First-principles data

With LDA, we obtain for cubic ordered Li2Te0.75S0.25 (space group #221) (remark: doubtful: it includes the strain energy of another functional's geometry) an energy of mixing from Li2S and Li2Te in the Fm-3m structure of 27.41 meV/atom.